Calculations on a sheet of GeBi2I2 (space group R-3m) (1 layer) with PBE+D3(BJ) yield a computed band-gap energy of 0.00 eV.
Calculations on a neutral vacancy on the tungsten sublattice in MoW (space group Cmmm) (32-atom cell, Mo-rich) with GGA-PBE yield an energy of formation of 3.12 eV.
With r²SCAN+D3(BJ), we obtain for Ta substituting for W (site 3 of 4) in W4S3Te5 (space group Pm) (25% Ta) a density of states within about 0.4 eV of the Fermi energy of 0.314 states/eV per atom.
With GFN1-xTB (tight binding), we obtain for GeSi5N8 (space group I-4) a computed widest band gap in the vicinity of the Fermi level of 3.726 eV and a computed HOMO-LUMO gap of 3.726 eV.
Calculations on Ag4Li4SO3 (space group Imm2) with revPBE+D3(BJ) (remark: doubtful: it includes the strain energy of another functional's geometry) yield a formation energy per atom of -0.89 eV atom⁻¹.
Calculations on a thin (11-20)-oriented layer of AlScN2 (about 8 Å thick ({110} on the underlying cubic axes)) with GGA-PBE yield a CBM depth below vacuum of 2.95 eV.
Calculations on a (001)-oriented NbTiN2 surface (space group I41/amd) (4.3 Å film) with optB86b-vdW (remark: doubtful: it includes the strain energy of another functional's geometry) yield a γ_surf of 1.68 J/m2.
With GGA-PBE, we obtain for a neutral native lithium interstitial in ZrHfYLi (space group P3m1) (36-atom cell) (remark: doubtful: the cells may differ in a second way, such as a distortion that only some of them made, so their differences needn't come from the stated change) a density of states within about 0.4 eV of the Fermi energy of 1.023 states/eV per atom.
Calculations on Al4Ga3P2As5 (space group Cm) with PET-MAD-S 1.6+D3(BJ) (machine-learned potential) yield a formation energy per atom of -0.55 eV atom⁻¹.
With rSCAN, we obtain for tin-site silver in a sheet of GeSnI4 (25% Ag) a workfunction of 6.00 eV.
With GGA-PBEsol, we obtain for a (100)-oriented Ga3In2PAs4 surface (space group I-4m2) (6.1 Å film) a CBM depth below vacuum of 4.76 eV.
With TPSS, we obtain for AuSrSi3 (space group I4mm) a density of states within about 0.4 eV of the Fermi energy of 0.284 states/eV per atom.
Calculations on a (010)-oriented TaAlN2O surface (space group Cc) (12.2 Å film) with GGA-PBE yield a computed band-gap energy of 1.33 eV.
Calculations on Os8ScLu3 (space group P3m1) with r2SCAN meta-GGA yield a mean atomic volume of 17.1 Å³/atom.
With PET-OMat-S (machine-learned potential), we obtain for CoPdGe2 (space group Pmn21) a lowest ω_opt(Γ) (< 0 if imaginary) of 86.60 cm^-1.
With GGA-PBEsol, we obtain for tantalum-site vanadium (next to 4 Fe and 4 Ta) in FeTa3 (space group Fm-3m) (1 in 24) a density of states within about 0.4 eV of the Fermi energy of 0.805 states/eV per atom.
With DFT-LDA, we obtain for a (010)-oriented Zn2CdMgS4 surface (space group Cm) (5.9 Å film) a valence band maximum below the vacuum level of 6.42 eV.
Calculations on GaCa2Sb (space group Amm2) with PET-OMAD-S (machine-learned potential) yield a polycrystalline shear modulus in the Voigt-Reuss-Hill approximation of 23.21 GPa, a Young's modulus (Voigt–Reuss–Hill average) of 58.53 GPa, a ν (Hill average) of 0.261, a polycrystalline longitudinal sound velocity of 4.139 km s⁻¹, a polycrystalline shear wave velocity of 2.355 km s⁻¹ and a Debye temperature from elastic constants of 260.0 K.
With GLLB-SC, we obtain for GeSnSiN4 (space group I212121) (remark: doubtful) a directionally averaged hole effective mass (harmonic mean) of 2.490 m0.
With GGA-PBE, we obtain for NbTaCN (space group P3m1) a density of states within about 0.4 eV of the Fermi energy of 0.504 states/eV per atom.
With DFT-LDA, we obtain for Ga3Al2P3As2 (space group R3m) a formation energy per atom of -0.43 eV atom⁻¹.
With GGA-PBE, we obtain for Zn substituting for Al in Al (space group I4/mmm) (1 in 36) an energy of substitution of 0.13 eV.
With WC, we obtain for a (001)-oriented AlMoB MAB phase surface (space group Cmcm) (7.7 Å film) a workfunction of 4.43 eV.
With rigid-ion Morse (force field), we obtain for TiZrBa2O6 (space group P4/mmm) a mean atomic volume of 13.8 Å³/atom.
Calculations on a sheet of ZrNCl (space group R-3m) (2 layers) with r2SCAN meta-GGA yield a valence band maximum below the vacuum level of 6.87 eV.
Calculations on CdZnSeTe (space group P3m1) with GGA-PBEsol (remark: doubtful: it includes the strain energy of another functional's geometry) yield a formation energy per atom of -0.41 eV atom⁻¹.
Calculations on nickel-site copper in half-Heusler zirconium nickel tin (space group F-43m) (12.5% Cu) with GGA-PBEsol (remark: doubtful) yield a total spin magnetic moment of the cell of 0.220 Bohr magnetons and a maximum spin magnetic moment on a single atom of 0.012 Bohr magnetons.
Calculations on Al10TiNb (space group P312) with GGA-PBEsol yield a lattice constant a of 4.968 Å and a c of 9.003 Å.
Calculations on Ga substituting for B in Mo4FeCoB4 (space group P4/m) (25% Ga) with GGA-PBE yield a density of states within about 0.4 eV of the Fermi energy of 0.697 states/eV per atom, a spin polarisation near the Fermi level of -12.25 %, a total spin magnetic moment of the cell of 2.149 Bohr magnetons and a maximum spin magnetic moment on a single atom of 1.909 Bohr magnetons.
Calculations on a sheet of Janus SnSSe (space group P3m1) (2 layers) with PET-OMat-S+D3(BJ) (machine-learned potential) yield a cleaving energy of 0.35 J/m2.
With GGA-PBE, we obtain for Nb3As3IBr2 (space group Cm) a mean atomic volume of 23.9 Å³/atom.
With GGA-PBE, we obtain for a (001)-oriented iron surface (space group Fm-3m) (13.6 Å film) (remark: doubtful) a density of states within about 0.2 eV of the Fermi energy of 1.872 states/eV per atom.